Simulation summary

- YAuGa$_{2}$ (#63): r2SCAN formation energy from the elements -0.73 eV per atom
- NaLaSe2 (R-3m): r2SCAN+rVV10 shifted to the HSE06 gap n$_{⊥c}$ (λ = 589 nm) 2.56, refractive index for 589 nm light polarised parallel to the c-axis 2.40
- Ru2 U1 Zn20 (No. 227): r2SCAN U 6d projected DOS at the Fermi level (states/eV per U atom) 0.56, U 5f projected DOS at the Fermi level (states/eV per U atom) 1.67, Ru 4d projected DOS at the Fermi level (states/eV per Ru atom) 0.42, Zn 3d projected DOS at the Fermi level (states/eV per Zn atom) 0.006
- Ba$_{3}$BiI$_{3}$ (#221): r2SCAN with spin–orbit coupling valence-band split-off energy 1.58 eV, spin splitting of the valence band 0.00 meV, valence-band spin-splitting strength α$_{v}$ 0.00 eV Å, conduction-electron spin splitting 0.00 meV, SOC-induced spin-splitting parameter α (conduction band) 0.00 eV Å
- TaCo$_{4}$Zn$_{3}$ (#139): r2SCAN Ta 5d projected DOS at the Fermi level (states/eV per Ta atom) 0.30, Co 3d projected DOS at the Fermi level (states/eV per Co atom) 0.49, Zn 3d projected DOS at the Fermi level (states/eV per Zn atom) 0.018
- BaInNpO$_{6}$ (#163): r2SCAN occupation n_5p per Ba atom 5.9, DOS-weighted average of E − E$_{VBM}$ over occupied Ba 5p states -10.04 eV, occupation n_5s per In atom 0.5, DOS-weighted average of E − E$_{VBM}$ over occupied In 5s states -5.06 eV, occupation n_5p per In atom 0.7, DOS-weighted average of E − E$_{VBM}$ over occupied In 5p states -2.97 eV
- CsAgFe$_{2}$I$_{8}$ (#147): r2SCAN+U+rVV10 largest sphere-integrated spin magnetisation 3.80 μB
- Ca2PtGe2 (P4/mbm): r2SCAN DOS at the Fermi level 0.23 per eV per atom
- Bi2Ge3Se6 (R3m): r2SCAN+rVV10 C$_{11}$ 72.5 GPa, C$_{12}$ 26.4 GPa, C$_{13}$ 19.0 GPa, C$_{33}$ 36.8 GPa, C$_{44}$ 22.5 GPa, C$_{14}$ -12.0 GPa
- HfZrAl$_{6}$ (#107): r2SCAN absolute value of eQV_zz/h at the zirconium nucleus 5.87 MHz, highest NQR transition frequency for Zr 1.76 MHz
- TiTaMoO$_{6}$ (#163): r2SCAN+U bulk modulus divided by modulus of rigidity 1.95, speed of longitudinal sound waves 6.96 km/s, shear-wave speed c$_{s}$ 3.84 km/s, Debye velocity 4.28 km/s, Debye temperature (Θ$_{D}$) 567 K, minimum phonon thermal conductivity 1.6 W/m·K
- TlGeAsO$_{6}$ (#149): r2SCAN convex hull distance ΔE$_{hull}$ 0.0 meV/atom, cohesive energy 4.25 eV per atom, crystallographic density D$_{x}$ 7.48 g/cm³, formation energy E$_{f}$ calculated with spin–orbit coupling (SOC) -1.361 eV per atom
- C$_{10}$H$_{10}$O$_{6}$ (#2): r2SCAN+rVV10 H–O nearest-neighbor distance 0.99 Å, C–H nearest-neighbor distance 1.08 Å, C–O nearest-neighbor distance 1.21 Å
- AgGa$_{2}$Se$_{4}$ (#111): r2SCAN+rVV10 Ga–Se nearest-neighbor distance 2.41 Å, Ag–Se nearest-neighbor distance 2.59 Å
- Ti$_{2}$RhGa (#123): r2SCAN on-site magnetic moment m_Ti 0.55 μB, on-site magnetic moment m_Rh 0.03 μB
- CrP$_{4}$O$_{12}$ (#15): r2SCAN+U magnetic moment 0.12 μ_B/atom